Calculated properties

Formula; Case; Theory; Remark; E(+1/0) − E_V in terms of the 4H-SiC valence band edge [eV]
O vacancy with added 2 H near the interface of nitrided SiO2 on the polar faces of 4H-SiC; 0.9 Å into the amorphous SiO2 from interface 1, the Si face, (0001), of 4H-SiC against nitrided SiO2; HSE06 hybrid DFT; "one site in one model; one charge is only metastable; this method missed its lab check"; -0.34